DFT-r2SCAN gives UPt6Cu (P4/mmm) a density of 18.99 g/cm³, an energy above competing phases of 6 meV/atom, a cohesive energy of 5.94 eV/atom and a states at Fermi level of 0.83 per eV per atom.

DFT-r2SCAN predicts that cubic perovskite SrNiO3 has a density of 5.89 g/cm³, an energy above competing phases of 211 meV/atom, a cohesive energy of 4.74 eV/atom and a states at Fermi level of 0.84 per eV per atom.

r²SCAN+U gives CuMg14ZnO16 (Cmmm, orthorhombic) a density of 4.03 g/cm³.

vdW-DF-cx gives InGeSe (R-3m) a density of 5.41 g/cm³ and an energy above competing phases of 9 meV/atom.

DFT-r2SCAN gives Ca3InN (Pm-3m, cubic) a density of 3.46 g/cm³, an energy above competing phases of 52 meV/atom, a cohesive energy of 3.46 eV/atom and a states at Fermi level of 0.59 per eV per atom.

vdW-DF-cx predicts that SbSiTe3 (R-3, rhombohedral) has a density of 5.65 g/cm³ and an energy above competing phases of -28 meV/atom.

DFT-r2SCAN gives SrMg2Ga2N4 (Cm) a density of 4.77 g/cm³, an energy above competing phases of -28 meV/atom and a cohesive energy of 4.17 eV/atom. In the lab, SrMg2Ga2N4 (tetragonal, I4/m) shows a density of 4.77 g/cm³ (173 K, calculated from X-ray cell).

DFT-r2SCAN gives Ba2ThTiO6 (P4/mmm) a density of 6.86 g/cm³, an energy above competing phases of 150 meV/atom and a cohesive energy of 6.58 eV/atom.

r²SCAN+rVV10 gives CaSn2As2 (R-3m, rhombohedral) a density of 5.47 g/cm³, an energy above competing phases of -50 meV/atom, a cohesive energy of 3.68 eV/atom and a states at Fermi level of 0.06 per eV per atom.

DFT-r2SCAN predicts that Zr5Si2Bi (I4/mcm, tetragonal) has a density of 7.24 g/cm³, an energy above competing phases of -12 meV/atom, a cohesive energy of 5.78 eV/atom and a states at Fermi level of 0.76 per eV per atom.

DFT-r2SCAN gives La2AlSi3 (Imm2, orthorhombic) a density of 4.80 g/cm³, an energy above competing phases of 2 meV/atom, a cohesive energy of 4.97 eV/atom and a states at Fermi level of 0.33 per eV per atom.

r²SCAN+rVV10 gives Pb3Sb8 (R-3m, rhombohedral) a density of 7.67 g/cm³, an energy above competing phases of 3 meV/atom, a cohesive energy of 2.90 eV/atom and a states at Fermi level of 0.12 per eV per atom.

DFT-r2SCAN predicts that CuSn2 (Fm-3m, cubic) has a density of 7.53 g/cm³, an energy above competing phases of 89 meV/atom, a cohesive energy of 3.35 eV/atom and a states at Fermi level of 0.36 per eV per atom.

DFT-r2SCAN predicts that Ti2GeH (P63/mmc, hexagonal) has a density of 5.57 g/cm³, an energy above competing phases of 295 meV/atom, a cohesive energy of 4.29 eV/atom and a states at Fermi level of 0.50 per eV per atom.

r²SCAN+rVV10 gives Ti2C (Fd-3m, cubic) a density of 4.50 g/cm³, an energy above competing phases of 8 meV/atom, a cohesive energy of 6.61 eV/atom and a states at Fermi level of 0.38 per eV per atom.

DFT-r2SCAN gives Si2Se (Ama2) a density of 3.43 g/cm³, an energy above competing phases of 204 meV/atom and a cohesive energy of 4.01 eV/atom.

r²SCAN+U predicts that Mg2MnF6 (P-31m, trigonal) has a density of 3.49 g/cm³ and an energy above competing phases of 23 meV/atom.

DFT-r2SCAN gives Mg3Fe8Al (P3m1, trigonal) a density of 5.39 g/cm³, an energy above competing phases of 174 meV/atom, a cohesive energy of 3.73 eV/atom and a states at Fermi level of 0.64 per eV per atom.

DFT-r2SCAN predicts that TaPdSi (Pnma, orthorhombic) has a density of 11.70 g/cm³, an energy above competing phases of 35 meV/atom, a cohesive energy of 6.18 eV/atom and a states at Fermi level of 0.52 per eV per atom.

DFT-r2SCAN predicts that SrP (P-62m, hexagonal) has a density of 3.46 g/cm³, an energy above competing phases of -26 meV/atom and a cohesive energy of 3.84 eV/atom.

DFT-r2SCAN gives Y3Sb2Te (P-3m1, trigonal) a density of 5.93 g/cm³, an energy above competing phases of 8 meV/atom, a cohesive energy of 4.77 eV/atom and a states at Fermi level of 0.29 per eV per atom.

DFT-r2SCAN predicts that LaInS3 (Pnma) has a density of 5.23 g/cm³, an energy above competing phases of 20 meV/atom and a cohesive energy of 4.67 eV/atom. In the lab, LaInS3 (orthorhombic, Pbam) shows a density of 4.65 g/cm³ (directly measured density).

DFT-r2SCAN gives Ti4VBi2 (I4/mcm) a density of 7.64 g/cm³, an energy above competing phases of -3 meV/atom, a cohesive energy of 4.21 eV/atom and a states at Fermi level of 0.85 per eV per atom.

DFT-r2SCAN gives LaIn5 (Immm, orthorhombic) a density of 7.38 g/cm³, an energy above competing phases of 18 meV/atom, a cohesive energy of 3.04 eV/atom and a states at Fermi level of 0.44 per eV per atom.

DFT-r2SCAN gives Ca2Pt2In (C2/c) a density of 8.59 g/cm³, an energy above competing phases of -33 meV/atom, a cohesive energy of 4.57 eV/atom and a states at Fermi level of 0.32 per eV per atom.

r²SCAN+rVV10 gives CdZn2Te3 (Cc, monoclinic) a density of 5.74 g/cm³, an energy above competing phases of 5 meV/atom and a cohesive energy of 2.54 eV/atom.

r²SCAN+rVV10 predicts that Sc4GeTe3 (R-3m, rhombohedral) has a density of 5.46 g/cm³, an energy above competing phases of 45 meV/atom, a cohesive energy of 4.81 eV/atom and a states at Fermi level of 0.44 per eV per atom.

DFT-r2SCAN predicts that MgTi4Co5 (P4/mmm, tetragonal) has a density of 6.30 g/cm³, an energy above competing phases of 11 meV/atom, a cohesive energy of 4.73 eV/atom and a states at Fermi level of 0.45 per eV per atom.

r²SCAN+U gives InGaF6 (R-3) a density of 4.77 g/cm³ and an energy above competing phases of -6 meV/atom.

DFT-r2SCAN predicts that Ba3Mo2O9 (R-3c) has a density of 6.02 g/cm³, an energy above competing phases of 8 meV/atom and a cohesive energy of 5.86 eV/atom.

DFT-r2SCAN predicts that SnS2 (Fd-3m, cubic) has a density of 4.27 g/cm³, an energy above competing phases of -79 meV/atom and a cohesive energy of 3.54 eV/atom. Experiment gives SnS2 (P-3m1) a cohesive energy of 3.49 eV per atom (heats of formation). Experiment gives SnS2 (hexagonal, P-3m1) a density of 4.5 g/cm³.

DFT-r2SCAN gives 14H-SiC a density of 3.22 g/cm³, an energy above competing phases of -300 meV/atom and a cohesive energy of 6.44 eV/atom. As measured, SiC (phase not stated) has a density of 3.21 g/cm³ (pore-free) and a cohesive energy of 294.9 kcal/mol.